Simulation summary

Task: estimate the ωB97M(2)//PBE0-D3(BJ) result for the gas-phase reaction Al(EtCp)(CH3)2 → Al(cyclo[C(CH2CH2)CHCHCHCH])(CH3) + CH4 (remark: not checked against measurements).
Answer: reaction enthalpy at 298 K 59.0 kJ/mol

Task: estimate the optB88-vdW on rev-vdW-DF2 geometries result for an ordered monolayer of the alkyne C10H18 (R-C≡CH → RCC* + ½ H2, R = octyl) on bare TiN(100) (4.48 molecules per nm², 2 per cell) (remark: this kind of calculation missed its lab check; such changes were mostly too negative; noisy by about 0.05 eV).
Answer: change in work function on coating 0.73 eV